Simulation summary

Calculations on the reaction NiI2* → Ni vacancy + NiI2(g) at a top Ni atom (originally bonded to 5 Cl) on (10-14) NiCl2 (1.44 nm² cell) with HSE06-D3(BJ)//r2SCAN+rVV10 (remark: not checked against measurements) yield a desorption energy of the etch product of 3.33 eV.

Calculations on the reaction Pd(CO)2* + 2 Cl* → Pd vacancy + PdCl2(CO)2(g) at a top Pd atom (originally bonded to 4 Cl) on α-PdCl2(110) (1.55 nm² cell) with rev-vdW-DF2//r2SCAN+rVV10 (remark: not checked against measurements; a state may be metastable) yield a desorption energy of the etch product of 2.30 eV.

Calculations on the reaction ZnCl2* → Zn vacancy + ZnCl2(g) at a top Zn atom (originally bonded to 4 F and 1 O) on fluorinated (10-10)-oriented wurtzite ZnO, fluorine areal density 11.9×10¹⁴ cm⁻² (1.34 nm² cell) with rev-vdW-DF2//r2SCAN+rVV10 (remark: not checked against measurements; a state may be metastable; the surface is metastable, as it has a lower form) yield a desorption energy of the etch product of 1.98 eV.

Calculations on the reaction La(hfac)* + 2 Cl* → La vacancy + LaCl2(hfac)(g) at a top La atom (originally bonded to 8 Cl) on LaCl3(10-10) (1.96 nm² cell) with HSE06-D3(BJ)//r2SCAN+rVV10 (remark: not checked against measurements) yield a desorption energy of the etch product of 4.67 eV.

With r2SCAN+rVV10, we obtain for the reaction Cu(CO)* + 2 Cl* → Cu vacancy + CuCl2(CO)(g) at a top Cu atom (originally bonded to 4 Cl) on CuCl2(001) (1.67 nm² cell) (remark: not checked against measurements; a lower magnetic state may exist; an electron also moves, which the equation doesn't show; its electronic state is in doubt) a desorption energy of the etch product of 2.18 eV.

Calculations on the reaction Sn(CH3)* + 3 F* → Sn vacancy + SnF3(CH3)(g) at a top Sn atom (originally bonded to 6 F) on SnF4(001) (1.65 nm² cell) with HSE06-D3(BJ)//r2SCAN+rVV10 (remark: not checked against measurements) yield a desorption energy of the etch product of 4.23 eV.

With rev-vdW-DF2//r2SCAN+rVV10, we obtain for the reaction Hf(CH3)3* + F* → HfF(CH3)3(g) at the added Hf atom (originally bonded to 6 F) on HfF4(100) with one added HfF4 unit (1.52 nm² cell) (remark: not checked against measurements) a desorption energy of the etch product of 1.33 eV.

With ωB97M-V//r2SCAN+rVV10, we obtain for the reaction Zr(CH3)* + 3 F* → Zr vacancy + ZrF3(CH3)(g) at a top Zr atom (originally bonded to already come out onto the surface, 6.4 Å from its site, and has 6 F) on fluorinated monoclinic ZrO2(-111) surface at a F coverage of 18.0 nm⁻² (in a rebuilt form of the surface, 1.33 nm² cell) (remark: not checked against measurements; includes a rearrangement of the surface; the surface has many rebuilt forms, and lower ones may exist; the surface is metastable, as it has a lower form) a desorption energy of the etch product of 2.52 eV.

Calculations on the reaction Hf(py)2* + 4 F* → Hf vacancy + HfF4(py)2(g) (py = pyridine) at a top Hf atom (originally bonded to 5 F and 1 O) on F-covered amorphous HfO2 (6.7 F atoms/nm²) (1.19 nm² cell) with HSE06-D3(BJ)//r2SCAN+rVV10 (remark: not checked against measurements; a state may be metastable; one patch of a glass that a learned potential made; the surface is metastable, as it has a lower form) yield a desorption energy of the etch product of 4.35 eV.

With RPBE//r2SCAN+rVV10, we obtain for the reaction Co(NMe2)* + Cl* → Co vacancy + CoCl(NMe2)(g) at a top Co atom (originally bonded to 5 Cl) on (10-14) CoCl2 (1.49 nm² cell) (remark: not checked against measurements) a desorption energy of the etch product of 0.77 eV.

Calculations on the reaction Cu(Me2amd)* → Cu(Me2amd)(g) (Me2amd = N,N'-dimethylacetamidinate) at the added Cu atom (originally bonded to 3 Cu) on adatom on Cu(111) (1.37 nm² cell) with RPBE//r2SCAN+rVV10 (remark: not checked against measurements) yield a desorption energy of the etch product of 1.40 eV.

Calculations on the reaction Cr(acac)3* + 3 H* (on O) → Cr vacancy holding 3 H + Cr(acac)3(g) at a top Cr atom (originally bonded to 5 O) on bare Cr2O3(01-12) (1.32 nm² cell) with rev-vdW-DF2//r2SCAN+rVV10 (remark: not checked against measurements; a state may be metastable; crowded by its periodic images) yield a desorption energy of the etch product of 2.68 eV.

Calculations on the reaction Al(HCOO)2* + F* → Al vacancy + AlF(HCOO)2(g) at a top Al atom (originally bonded to 5 F) on α-AlF3(01-12), five-coordinated site (1.92 nm² cell) with HSE06-D3(BJ)//r2SCAN+rVV10 (remark: not checked against measurements; a state may be metastable) yield a desorption energy of the etch product of 5.81 eV.

With RPBE//r2SCAN+rVV10, we obtain for the reaction Al(CH3CN)2* + 3 F* → Al vacancy + AlF3(CH3CN)2(g) at a top Al atom (originally bonded to 3 O and 3 F) on fluorinated α-phase Al2O3(0001) with 15.3 F per square nanometre (1.37 nm² cell) (remark: not checked against measurements; a state may be metastable) a desorption energy of the etch product of 0.37 eV.

Calculations on the reaction Ru(HCOO)2* → Ru(HCOO)2(g) at the added Ru atom (originally bonded to 3 Ru) on adatom on Ru(0001) (1.57 nm² cell) with rev-vdW-DF2//r2SCAN+rVV10 (remark: not checked against measurements; its electronic state is in doubt) yield a desorption energy of the etch product of 4.48 eV.

With RPBE//r2SCAN+rVV10, we obtain for the reaction Li(CO)2* + F* → Li vacancy + LiF(CO)2(g) at a top Li atom (originally bonded to 5 F) on (100) LiF (1.18 nm² cell) (remark: not checked against measurements; a state may be metastable) a desorption energy of the etch product of 1.04 eV.